Calculated properties

formula, case, method, remark, minimum energy thermochemically required for the reaction at 0 K [eV]
e⁻ + ScCl3(py) → ScCl2(py)⁻ + Cl (gas-phase DEA), py: pyridine, ωB97M-V//ωB97X-D3(BJ), not checked against measurements; a ground state's spin is unsure, 3.97
"dissociative electron ionisation of an isolated PCl2(NiPr2) molecule into PCl(NiPr2)⁺, atomic chlorine and 2 outgoing electrons", -, r2SCAN-D4//ωB97X-D3(BJ), not checked against measurements, 9.85
gas-phase dissociative ionization e⁻ + Te(NHMe)(NEtMe) → Te(NEtMe) + NHMe⁺ (rearranged) + 2 e⁻, -, B2GP-PLYP-D3(BJ)//ωB97X-D3(BJ), not checked against measurements, 7.90
gas-phase dissociative electron attachment e⁻ + Sc(OH)(OiPr)2 → Sc(OH)(OiPr)⁻ + OiPr, -, ωB97M-V//ωB97X-D3(BJ), not checked against measurements, 4.28
the gas-phase dissociative electron attachment e⁻ + Rh(EtCp) → Rh + EtCp⁻, -, CCSD(T)//ωB97X-D3(BJ), not checked against measurements; a ground state's spin is unsure; an atom's spin-orbit lowering may be too small, 1.56
gas-phase dissociative ionization e⁻ + Mo(C2Me2)(CO)5 → Mo(CO)5⁺ + MeC≡CMe + 2 e⁻, C2Me2: 2-butyne, ωB97M-V//ωB97X-D3(BJ), not checked against measurements; far from the other functionals, 8.95
gas-phase dissociative electron attachment e⁻ + YEt2(OH) → YEt(OH)⁻ + C2H5, -, PBE0-D3(BJ)//ωB97X-D3(BJ), not checked against measurements, 1.81
gas-phase dissociative electron attachment e⁻ + VEt4 → VEt3 + C2H5⁻, -, PBE0-D3(BJ)//ωB97X-D3(BJ), not checked against measurements, 2.31
gas-phase dissociative ionization e⁻ + Zr(NH2)2(NMe2) → Zr(NH2)2 + NMe2⁺ (rearranged) + 2 e⁻, -, r2SCAN-D4//ωB97X-D3(BJ), not checked against measurements; a ground state's spin is unsure, 9.88
gas-phase dissociative electron attachment e⁻ + Si(GeH3)(NMe2)3 → Si(GeH3)(NMe2)2 + NMe2⁻, -, PBE0-D3(BJ)//ωB97X-D3(BJ), not checked against measurements, 3.36
gas-phase dissociative ionization e⁻ + Hf(NH2)2(NMe2) → Hf(NH2)2 + NMe2⁺ (rearranged) + 2 e⁻, -, PBE0-D3(BJ)//ωB97X-D3(BJ), not checked against measurements; the spin-orbit correction may lower a closed shell slightly too much, 9.74
the gas-phase dissociative ionization e⁻ + PdCl2(tmeda) → PdCl(tmeda)⁺ + Cl + 2 e⁻, tmeda: tetramethylethylenediamine, ωB97M-V//ωB97X-D3(BJ), not checked against measurements, 9.72